surface step Ir(COD)* → Ir* + COD* on Ir(100), cod: 1,5-cyclooctadiene by harmonic transition-state theory on RPBE//rev-vdW-DF2 (remark: a much lower path may exist; no saddle was found on the path) -> log10 of the forward rate constant in s⁻¹ at 200 °C -4.4, log10 of the forward rate constant in s⁻¹ at 300 °C -1.3, log10 of the forward rate constant in s⁻¹ at 400 °C 0.9, log10 of the site-normalized backward rate constant in s⁻¹ at unit coverages, 300 °C 8.9
the reaction Rh(Me-amd)(CO)2* → Rh(Me-amd)(CO)* + CO* on Rh(111) precovered with 5.7 NH per nm², 1.57 nm² cell, Me-amd: N,N'-dimethylacetamidinate by harmonic transition-state theory on rev-vdW-DF2 (remark: this method missed its lab check on clean surfaces' barriers; may be too fast, as any rise to the separated fragments isn't counted) -> log10 of the forward rate constant in s⁻¹ at 200 °C 10.3, log10 of the forward rate constant in s⁻¹ at 300 °C 10.8, log10 of the forward rate constant in s⁻¹ at 400 °C 11.1, log₁₀ of the reaction probability per gas-surface collision at 300 °C, without blocking by the layer 0.0
dissociation of adsorbed Al(CH2CHCH2)I into Al(CH2CHCH2)* and I* on Al-terminated Ni2Al3(10-11) by harmonic transition-state theory on RPBE//rev-vdW-DF2 -> log10 of the forward rate constant in s⁻¹ at 200 °C 10.8, log10 of the forward rate constant in s⁻¹ at 300 °C 11.0, log10 of the forward rate constant in s⁻¹ at 400 °C 11.2, log10 of the site-normalized backward rate constant in s⁻¹ at unit coverages, 300 °C 9.7
splitting of surface-bound SiBr3N(CH3)2 into surface-bound SiBr2N(CH3)2 and one bromine adatom on the molybdenum/silicon-terminated (110) face of tetragonal MoSi2 by harmonic transition-state theory on optB88-vdW//rev-vdW-DF2 (remark: the same calculation in rev-vdW-DF2 missed its lab check on barriers; an adsorbate has partly split; further bonds break past the saddle) -> log10 of the forward rate constant in s⁻¹ at 200 °C 9.2, log10 of the forward rate constant in s⁻¹ at 300 °C 9.5, log10 of the forward rate constant in s⁻¹ at 400 °C 9.7
N2O* → NO* + N* on acac-precovered Mo(110) (2.3 acac/nm²), 1.75 nm² cell, acac: acetylacetonate by harmonic transition-state theory on r2SCAN+rVV10//rev-vdW-DF2 (remark: the same calculation in rev-vdW-DF2 missed its lab check on clean surfaces' barriers; the layer rearranges into a higher form than its reference, and a lower one may exist; an adsorbed state may be short-lived; it may split as it lands; the layer has a lower arrangement that the search missed; the barrier may be too high, as the path starts above the reactants' lowest state) -> log10 of the forward rate constant in s⁻¹ at 200 °C 4.2, log10 of the forward rate constant in s⁻¹ at 300 °C 5.7, log10 of the forward rate constant in s⁻¹ at 400 °C 6.8
elementary step HfH(NH2)* → HfH* + NH2* on HfN(100) with mixed Hf/N termination by harmonic transition-state theory on rev-vdW-DF2 (remark: this method missed its lab check on barriers) -> log10 of the forward rate constant in s⁻¹ at 200 °C -1.7, log10 of the forward rate constant in s⁻¹ at 300 °C 0.8, log10 of the forward rate constant in s⁻¹ at 400 °C 2.5, log10 of the site-normalized backward rate constant in s⁻¹ at unit coverages, 300 °C 12.8
elementary step AlH(CH3)2F* + RuF4* → Ru(CH3)F4* + AlH(CH3)F* on Al/Ru-terminated RuAl(110) by harmonic transition-state theory on optB88-vdW//rev-vdW-DF2 (remark: the same calculation in rev-vdW-DF2 missed its lab check on barriers; only an estimate, as no saddle converged) -> 200 °C forward rate constant per site at unit coverages, log10(k/s⁻¹) 2.0, 300 °C forward rate constant per site at unit coverages, log10(k/s⁻¹) 3.9, 400 °C forward rate constant per site at unit coverages, log10(k/s⁻¹) 5.2, log10 of the site-normalized backward rate constant in s⁻¹ at unit coverages, 300 °C -0.6
the reaction SiH2I2* → SiH2I* + I* on Ru/Si-terminated CsCl-type RuSi(110) precovered with 7.2 Cl per nm², 0.97 nm² cell by harmonic transition-state theory on rev-vdW-DF2 (remark: this method missed its lab check on clean surfaces' barriers; the layer rearranges into a higher form than its reference, and a lower one may exist; an adsorbed state may be short-lived; the surface itself rearranges; only an estimate, as no saddle converged) -> log10 of the forward rate constant in s⁻¹ at 200 °C 9.7, log10 of the forward rate constant in s⁻¹ at 300 °C 10.1, log10 of the forward rate constant in s⁻¹ at 400 °C 10.4
HCOOH* → HCO* + OH* on Ru(10-15) precovered with 8.9 O atoms/nm², A = 1.35 nm² by harmonic transition-state theory on rev-vdW-DF2 (remark: this method missed its lab check on clean surfaces' barriers; the barrier may be too high, as the path starts above the reactants' lowest state; the layer rearranges into a higher form than its reference, and a lower one may exist; the search may have missed a lower arrangement of the layer) -> log10 of the forward rate constant in s⁻¹ at 200 °C -0.4, log10 of the forward rate constant in s⁻¹ at 300 °C 1.9, log10 of the forward rate constant in s⁻¹ at 400 °C 3.5
the reaction Al(CH3)3* → Al(CH3)2* + CH3* on Al-terminated Al3Ti(110) precovered with 15.0 F per nm², 1.4 nm² cell by harmonic transition-state theory on rev-vdW-DF2 (remark: this method missed its lab check on clean surfaces' barriers; the surface itself rearranges; the layer has a lower arrangement that the search missed; the saddle has no imaginary mode on a rigid slab; may include a further rebuilding of the surface; the saddle is mainly another motion than the bond's breaking) -> log10 of the forward rate constant in s⁻¹ at 200 °C 4.8, log10 of the forward rate constant in s⁻¹ at 300 °C 5.9, log10 of the forward rate constant in s⁻¹ at 400 °C 6.7
the reaction cyclo[CH2CH2CH2CHCHCH]* → chd* + H* on Si/Ti-terminated C54-TiSi2(131) (axes a < b < c), chd: 1,3-cyclohexadiene by harmonic transition-state theory on optB88-vdW//rev-vdW-DF2 (remark: the same calculation in rev-vdW-DF2 missed its lab check on barriers) -> log10 of the forward rate constant in s⁻¹ at 200 °C 8.8, log10 of the forward rate constant in s⁻¹ at 300 °C 9.4, log10 of the forward rate constant in s⁻¹ at 400 °C 9.9, log10 of the site-normalized backward rate constant in s⁻¹ at unit coverages, 300 °C 9.7
reaction Al(acac)I* → Al(acac)* + I* on Al-terminated NiAl(100), acac: acetylacetonate by harmonic transition-state theory on r2SCAN+rVV10//rev-vdW-DF2 (remark: the same calculation in rev-vdW-DF2 missed its lab check on barriers; close to its periodic image, so may depend on the cell's size) -> log10 of the forward rate constant in s⁻¹ at 200 °C 6.9, log10 of the forward rate constant in s⁻¹ at 300 °C 8.0, log10 of the forward rate constant in s⁻¹ at 400 °C 8.8, log10 of the site-normalized backward rate constant in s⁻¹ at unit coverages, 300 °C 10.0
elementary step CN* -> C* + N* on the Pt(111) surface by harmonic transition-state theory on optB88-vdW//rev-vdW-DF2 (remark: the same calculation in rev-vdW-DF2 missed its lab check on barriers; the saddle has no imaginary mode on a rigid slab; a much lower path may exist) -> log10 of the forward rate constant in s⁻¹ at 200 °C -5.7, log10 of the forward rate constant in s⁻¹ at 300 °C -2.6, log10 of the forward rate constant in s⁻¹ at 400 °C -0.4, log10 of the site-normalized backward rate constant in s⁻¹ at unit coverages, 300 °C -1.9
reaction Cu(dmap)2* + H* → Cu(dmap)* + Hdmap* on Al-terminated θ-CuAl2(001), Hdmap: 1-dimethylamino-2-propanol, dmap: 1-dimethylamino-2-propoxide by harmonic transition-state theory on r2SCAN+rVV10//rev-vdW-DF2 (remark: the same calculation in rev-vdW-DF2 missed its lab check on barriers; a bond is so stretched that an adsorbate may be little more than its pieces) -> 200 °C forward rate constant per site at unit coverages, log10(k/s⁻¹) 0.0, 300 °C forward rate constant per site at unit coverages, log10(k/s⁻¹) 2.3, 400 °C forward rate constant per site at unit coverages, log10(k/s⁻¹) 3.9
Si2H6* → 2 SiH3* on Si/Ti-terminated Ti5Si3(0001) by harmonic transition-state theory on RPBE//rev-vdW-DF2 (remark: the program warned about an electronic state; it probably has a faster way to split; no saddle, as the path falls straight to the products) -> log10 of the forward rate constant in s⁻¹ at 200 °C 7.8, log10 of the forward rate constant in s⁻¹ at 300 °C 8.4, log10 of the forward rate constant in s⁻¹ at 400 °C 8.8, log10 of the site-normalized backward rate constant in s⁻¹ at unit coverages, 300 °C -2.3, log10 of the reactive sticking coefficient at 300 °C 0.0
the reaction SiH4* + I* → SiH3* + HI* on Si-terminated Mo5Si3(110) by harmonic transition-state theory on rev-vdW-DF2 (remark: this method missed its lab check on barriers; the barrier may be too low, as DFT didn't follow the whole path; a much lower path may exist) -> 200 °C forward rate constant per site at unit coverages, log10(k/s⁻¹) -10.5, 300 °C forward rate constant per site at unit coverages, log10(k/s⁻¹) -6.2, 400 °C forward rate constant per site at unit coverages, log10(k/s⁻¹) -3.2, log10 of the site-normalized backward rate constant in s⁻¹ at unit coverages, 300 °C 4.5
reaction Zr(cyclo[C(CH2)CHCHCHCH])* → Zr* + cyclo[C(CH2)CHCHCHCH]* on Al-terminated D023-ZrAl3(110) by harmonic transition-state theory on rev-vdW-DF2 (remark: this method missed its lab check on barriers; a much lower path may exist) -> log10 of the forward rate constant in s⁻¹ at 200 °C -13.9, log10 of the forward rate constant in s⁻¹ at 300 °C -9.3, log10 of the forward rate constant in s⁻¹ at 400 °C -6.0, log10 of the site-normalized backward rate constant in s⁻¹ at unit coverages, 300 °C 7.2
elementary step SiF3CH3* → CH3* + SiF3* on CoSi2(110) with mixed Co/Si termination by harmonic transition-state theory on rev-vdW-DF2 (remark: this method missed its lab check on barriers; DFT didn't follow the whole path) -> log10 of the forward rate constant in s⁻¹ at 200 °C 1.1, log10 of the forward rate constant in s⁻¹ at 300 °C 2.9, log10 of the forward rate constant in s⁻¹ at 400 °C 4.1, log10 of the site-normalized backward rate constant in s⁻¹ at unit coverages, 300 °C 1.1, log10 of the reactive sticking coefficient at 300 °C -10.3
reaction Al(N(CH3)2)2I* → Al(N(CH3)2)I* + N(CH3)2* on Al/Cu-terminated η2-CuAl(001) (axes b < c < a) by harmonic transition-state theory on RPBE//rev-vdW-DF2 (remark: the barrier may be too low, as DFT didn't follow the whole path) -> log10 of the forward rate constant in s⁻¹ at 200 °C 4.1, log10 of the forward rate constant in s⁻¹ at 300 °C 5.8, log10 of the forward rate constant in s⁻¹ at 400 °C 7.0, log10 of the site-normalized backward rate constant in s⁻¹ at unit coverages, 300 °C 5.9, log10 of the reactive sticking coefficient at 300 °C -1.2
reaction Rh(CH2CHCH2)* → Rh* + CH2CHCH2* on Al/Rh-terminated RhAl(110) precovered with 3.0 Cl per nm², A = 1.01 nm² by harmonic transition-state theory on optB88-vdW//rev-vdW-DF2 (remark: the same calculation in rev-vdW-DF2 missed its lab check on clean surfaces' barriers; the layer rearranges into a higher form than its reference, and a lower one may exist; DFT didn't follow the whole path) -> log10 of the forward rate constant in s⁻¹ at 200 °C 3.1, log10 of the forward rate constant in s⁻¹ at 300 °C 4.8, log10 of the forward rate constant in s⁻¹ at 400 °C 6.0
SiH2I2* → SiHI2* + H* on Si-terminated PtSi(011) (b < a < c) with 6.3 Cl nm⁻² preadsorbed, A = 1.58 nm² by harmonic transition-state theory on r2SCAN+rVV10//rev-vdW-DF2 (remark: the same calculation in rev-vdW-DF2 missed its lab check on clean surfaces' barriers; the surface itself rearranges) -> log10 of the forward rate constant in s⁻¹ at 200 °C -1.2, log10 of the forward rate constant in s⁻¹ at 300 °C 1.1, log10 of the forward rate constant in s⁻¹ at 400 °C 2.7, log10 of the site-normalized backward rate constant in s⁻¹ at unit coverages, 300 °C 3.6, log₁₀ of the reaction probability per gas-surface collision at 300 °C, without blocking by the layer -13.3